DFT results

Q: What does r2SCAN give for Au2AlFeO4 in R-3m, rhombohedral?
A: The mass density is 9.582 g/cc, the average nearest-neighbour interatomic distance is 2.001 Å, the a-axis length is 2.965 Å, the unit-cell edge length c is 36.94 Å and the ⟨d⟩ from the Fe site to its 6 NNs is 2.017 Å.

Q: What does r2SCAN give for SrLaF5 in C2/c, monoclinic?
A: The mass density is 5.072 g/cc, the average nearest-neighbour interatomic distance is 2.422 Å, the a-axis length is 4.394 Å, the b-axis lattice constant is 16.29 Å, the unit-cell edge length c is 5.887 Å and the conventional unit-cell parameter β is 92.66 deg.